PBEsol predicts that tetragonal RbSn2PCl6 (space group P4/mmm, No. 123) (+1.2% biaxial strain in the (100) plane) has a cell volume per atom of 30.8 Å3/atom.

PBE+U predicts that monoclinic Co2NiPO7 (space group Cm, No. 8) has a cell volume per atom of 11.3 Å3/atom.